When Ca-substituted m-phase ZrO₂ (P21/c) with a Ca cation fraction of 6.25% and a compensating O-vacancy fraction of 3.12% (zero pressure, one Zr₃₀Ca₂O₆₂ SQS) is calculated with DFT-PBEsol (remark: not checked against measurements), the minimum pseudocubic lattice parameter is 5.157 Å, the intermediate axis length of the pseudocubic unit cell is 5.191 Å and the maximum pseudocubic lattice parameter is 5.323 Å.
When antipolar orthorhombic (Pbca) Hf0.5Zr0.5O2 with Gd on 6.25% of the cation sites and compensating vacancies on 1.56% of the O sites (clamped to the polar phase's (001) plane at -1% biaxial strain, in its own lowest orientation, one quasi-random Hf15Zr15Gd2O63 cell) is calculated with r2SCAN+rVV10 (remark: not checked against measurements), the minimum pseudocubic lattice parameter is 5.007 Å, the intermediate axis length of the pseudocubic unit cell is 5.121 Å and the maximum pseudocubic lattice parameter is 5.216 Å.